Calculated properties

When the Zn(C2H5)2·(CH3)2NNH2 adduct preceding gas-phase protolysis to Zn(CH3N(CH3)NH)(C2H5) and C2H6 (singlet state) is calculated with ωB97X-D3(BJ), the H–C distance (bond formed in the reaction) is 2.51 Å and the H-C Mayer bond order (bond formed by the reaction) is 0.02. We ran ωB97X-D3(BJ) on the reactant complex of the gas-phase reaction HfCpCl3 + Si(NH2)(OSiH3)3 → Hf(NHSi(OSiH3)3)Cl3 + CpH (singlet; second reactant: a molecular model of an amino group on oxide; surface modeled: silicon oxynitride) and found that its H–C distance (bond formed in the reaction) is 3.11 Å and its H-C Mayer bond order (bond formed by the reaction) is 0.00. When the transition state of the gas-phase silylation Rh(CH2CHCH2)3 + SiH2Cl2 → Rh(CH2CHCH2)2(SiHCl2) + CH3CHCH2 (singlet path) is calculated with ωB97X-D3(BJ), the forming H–C bond length is 1.69 Å and the Mayer bond order (MBO) of the H–C bond being formed is 0.24. We ran ωB97X-D3(BJ) on the transition state of the gas-phase protolysis Mo(CH2CHCH2)Cp(CO)2 + HCOOH → Mo(CH2CHCH2)(HCOO)(CO)2 + CpH (on the singlet surface) and found that its forming H–C bond length is 1.48 Å and its Mayer bond order (MBO) of the H–C bond being formed is 0.40. When the reactant complex of the gas-phase protolysis Ru(EtCp)(dmpd) + HCl → Ru(EtCp)Cl + Hdmpd (singlet; Hdmpd: 2,4-dimethyl-1,3-pentadiene, dmpd: 2,4-dimethylpentadienyl) is calculated with ωB97X-D3(BJ), the H–C distance (bond formed in the reaction) is 2.41 Å and the H-C Mayer bond order (bond formed by the reaction) is 0.03. We ran ωB97X-D3(BJ) on the reactant complex of the gas-phase reaction Hf(MeCp)2(CH3)2 + HOSiH2OSiH2OH → Hf(OSiH2OSiH2OH)(MeCp)(CH3)2 + MeCpH (singlet; second reactant: a molecular model of a pair of neighbouring silanols; surface modeled: silica; MeCpH: 1-methylcyclopentadiene) and found that its H–C distance (bond formed in the reaction) is 2.40 Å and its H-C Mayer bond order (bond formed by the reaction) is 0.03. We ran ωB97X-D3(BJ) on the transition state of the gas-phase protolysis CoCp(CO)2 + HCOOH → Co(HCOO)(CO)2 + CpH (on the singlet surface) and found that its forming H–C bond length is 1.22 Å and its Mayer bond order (MBO) of the H–C bond being formed is 0.64. When the reactant complex of the gas-phase protolysis Ir(EtCp)(chd) + HCOOH → Ir(HCOO)(chd) + EtCpH (singlet; EtCpH: 1-ethylcyclopentadiene, chd: 1,3-cyclohexadiene) is calculated with ωB97X-D3(BJ), the H–C distance (bond formed in the reaction) is 2.63 Å and the H-C Mayer bond order (bond formed by the reaction) is 0.02. When the product complex of the gas-phase protolysis Ir(C2H4)2Cp + CH3OH → Ir(C2H4)2(CH3O) + CpH (singlet state) is calculated with ωB97X-D3(BJ), the H–C distance (bond formed in the reaction) is 1.11 Å and the H-C Mayer bond order (bond formed by the reaction) is 0.91. We ran ωB97X-D3(BJ) on the reactant complex of the gas-phase reaction Hf(CH3)2Cp2 + Si(OH)2(OSiH3)2 → Hf(OSi(OH)(OSiH3)2)(CH3)2Cp + CpH (singlet; second reactant: a molecular model of a geminal silanol; surface modeled: silica) and found that its H–C distance (bond formed in the reaction) is 2.99 Å and its H-C Mayer bond order (bond formed by the reaction) is 0.00. When the transition state for the gas-phase protolysis reaction Ga(CH3)3 + HI → Ga(CH3)2I + CH4 (on the singlet surface) is calculated with ωB97X-D3(BJ), the forming H–C bond length is 1.66 Å and the Mayer bond order (MBO) of the H–C bond being formed is 0.21. When the product complex of the gas-phase silylation Ru(EtCp)2 + SiH4 → Ru(EtCp)(SiH3) + EtCpH (singlet; EtCpH: 1-ethylcyclopentadiene) is calculated with ωB97X-D3(BJ), the H–C distance (bond formed in the reaction) is 1.10 Å and the H-C Mayer bond order (bond formed by the reaction) is 0.93. When the reactant complex of the gas-phase reaction HfCpCl3 + Si(OOH)(OSiH3)3 → Hf(OOSi(OSiH3)3)Cl3 + CpH (singlet; second reactant: a molecular model of a hydroperoxide; surface modeled: silica) is calculated with ωB97X-D3(BJ), the H–C distance (bond formed in the reaction) is 3.17 Å and the H-C Mayer bond order (bond formed by the reaction) is 0.00. When the transition state of the gas-phase protolysis Rh(C2H4)2Cp + N2H4 → Rh(NH2NH)(C2H4)2 + CpH (on the singlet surface) is calculated with ωB97X-D3(BJ), the forming H–C bond length is 1.24 Å and the Mayer bond order (MBO) of the H–C bond being formed is 0.65. We ran ωB97X-D3(BJ) on the pre-reaction complex of the gas-phase reaction Al(CH3)3 + SiH3OH → Al(OSiH3)(CH3)2 + CH4 (singlet; second reactant: a molecular model of a lone silanol, in its smallest model; surface modeled: silica) and found that its H–C distance (bond formed in the reaction) is 2.82 Å and its H-C Mayer bond order (bond formed by the reaction) is 0.00. We ran ωB97X-D3(BJ) on a silylation intermediate (Rh(CH2CHCH2)(CO)2 + SiH4 → Rh(SiH3)(CO)2 + CH3CHCH2, gas phase) (S = 0, has the new Rh–Si bond and the Rh–C bond to be cleaved, lacks the other reacting bonds) and found that its H–C distance (bond formed in the reaction) is 2.65 Å and its H-C Mayer bond order (bond formed by the reaction) is 0.00. When the transition state for the gas-phase protolysis reaction Nb(CH3)3Cl2 + HCl → Nb(CH3)2Cl3 + CH4 (on the singlet surface) is calculated with ωB97X-D3(BJ), the forming H–C bond length is 1.47 Å and the Mayer bond order (MBO) of the H–C bond being formed is 0.26. When the reactant complex of the gas-phase reaction Ru(EtCp)(dmpd) + Si(OH)4 → Ru(OSi(OH)3)(dmpd) + EtCpH (singlet; second reactant: a molecular model of a silanol, in a model with no Si-H; surface modeled: silica; EtCpH: 1-ethylcyclopentadiene, dmpd: 2,4-dimethylpentadienyl) is calculated with ωB97X-D3(BJ), the H–C distance (bond formed in the reaction) is 2.63 Å and the H-C Mayer bond order (bond formed by the reaction) is 0.00. When an intermediate of the gas-phase protolysis Pt(MeCp)(CH3)3 + HCl → Pt(MeCp)(CH3)2Cl + CH4 (singlet spin state, no reacting bonds other than Pt–C (old) and H–C (new)) is calculated with ωB97X-D3(BJ), the H–C distance (bond formed in the reaction) is 1.16 Å and the H-C Mayer bond order (bond formed by the reaction) is 0.71. When the reactant complex of the gas-phase reaction HfCp2Cl2 + Si(OH)2(OSiH3)2 → Hf(OSi(OH)(OSiH3)2)CpCl2 + CpH (singlet; second reactant: a molecular model of a geminal silanol; surface modeled: silica) is calculated with ωB97X-D3(BJ), the H–C distance (bond formed in the reaction) is 2.99 Å and the H-C Mayer bond order (bond formed by the reaction) is 0.00. We ran ωB97X-D3(BJ) on the reactant complex (RC) of the silylation AlH(CH3)2(g) + SiH2Cl2(g) → AlH(SiHCl2)(CH3)(g) + CH4(g) (singlet state) and found that its H–C distance (bond formed in the reaction) is 3.90 Å and its H-C Mayer bond order (bond formed by the reaction) is 0.00. When the product complex of the gas-phase protolysis IrCp(CO)2 + HCl → IrCl(CO)2 + CpH (singlet state) is calculated with ωB97X-D3(BJ), the H–C distance (bond formed in the reaction) is 1.10 Å and the H-C Mayer bond order (bond formed by the reaction) is 0.92. When the product complex (PC) for the silylation Rh(CH2CHCH2)(CO)2(g) + SiH4(g) → Rh(SiH3)(CO)2(g) + CH3CHCH2(g) (singlet state) is calculated with ωB97X-D3(BJ), the H–C distance (bond formed in the reaction) is 1.10 Å and the H-C Mayer bond order (bond formed by the reaction) is 0.96. We ran ωB97X-D3(BJ) on the transition state of the gas-phase protolysis Ru(C2H5)Cp(CO)2 + HI → RuCpI(CO)2 + C2H6 (on the singlet surface) and found that its forming H–C bond length is 1.50 Å and its Mayer bond order (MBO) of the H–C bond being formed is 0.24. We ran ωB97X-D3(BJ) on the transition state of the gas-phase protolysis Pt(CH3)3Cp + HCOOH → Pt(HCOO)(CH3)2Cp + CH4 (on the singlet surface) and found that its forming H–C bond length is 1.43 Å and its Mayer bond order (MBO) of the H–C bond being formed is 0.43. We ran ωB97X-D3(BJ) on the transition state of the gas-phase reaction Ru(C2H5)Cp(CO)2 + Si(NH2)4 → Ru(NHSi(NH2)3)(C2H5)(CO)2 + CpH (singlet path; second reactant: a molecular model of an amino group; surface modeled: silicon nitride) (remark: another of the model's groups binds in the highest saddle, which may lie too low) and found that its forming H–C bond length is 1.31 Å and its Mayer bond order (MBO) of the H–C bond being formed is 0.59. We ran ωB97X-D3(BJ) on the transition state of the gas-phase reaction Ru(cyclo[CHCHCHCHN])(EtCp) + Si(OH)4 → Ru(cyclo[CHCHCHCHN])(OSi(OH)3) + EtCpH (singlet path; second reactant: a molecular model of a silanol, in a model with no Si-H; surface modeled: silica; EtCpH: 1-ethylcyclopentadiene) and found that its forming H–C bond length is 1.32 Å and its Mayer bond order (MBO) of the H–C bond being formed is 0.57. When the reactant complex of the gas-phase protolysis In(CH3)3 + N2H4 → In(NH2NH)(CH3)2 + CH4 (singlet) is calculated with ωB97X-D3(BJ), the H–C distance (bond formed in the reaction) is 2.55 Å and the H-C Mayer bond order (bond formed by the reaction) is 0.03. We ran ωB97X-D3(BJ) on the reactant complex of the gas-phase reaction Hf(CH3O)(MeCp)2(CH3) + SiH3NHSiH3 → Hf(N(SiH3)2)(CH3O)(MeCp)(CH3) + MeCpH (singlet; second reactant: a molecular model of an imide bridge; surface modeled: silicon nitride; MeCpH: 1-methylcyclopentadiene) and found that its H–C distance (bond formed in the reaction) is 3.22 Å and its H-C Mayer bond order (bond formed by the reaction) is 0.00. When the transition state of the gas-phase protolysis Ni(CH2CHCH2)Cp + HCOOH → Ni(HCOO)Cp + CH3CHCH2 (triplet path) is calculated with ωB97X-D3(BJ), the forming H–C bond length is 1.51 Å and the Mayer bond order (MBO) of the H–C bond being formed is 0.41. We ran ωB97X-D3(BJ) on the gas-phase reaction Hf(CH3O)3Cp + SiH3OH → Hf(OSiH3)(CH3O)3 + CpH (second reactant: a molecular model of a lone silanol, in its smallest model; surface modeled: silica) and found that its r(H–C) for the bond formed in the second product is 1.11 Å and its MBO of the newly formed H–C bond in product 2 is 0.92. We ran ωB97X-D3(BJ) on the reactant complex of the gas-phase protolysis Rh(C2H4)2Cp + HCl → Rh(C2H4)2Cl + CpH (singlet state) and found that its H–C distance (bond formed in the reaction) is 2.78 Å and its H-C Mayer bond order (bond formed by the reaction) is 0.00.